RuCl2(CO)3_ads on ruthenium (0001) | rev-vdW-DF2 (remark: some starts fell apart, so it may be short-lived) | minimum Ru(ads)-Ru(surf) bond distance 2.62 angstrom | d_min(C–Ru), adsorbate C to surface Ru 2.11 angstrom | d_min(Cl–Ru), adsorbate Cl to surface Ru 2.45 angstrom | maximum Ru–C bond distance in the adsorbate 1.99 angstrom | maximum C–O bond distance in the adsorbate 1.19 angstrom | intramolecular Ru–Cl bond length of the adsorbed species 2.79 angstrom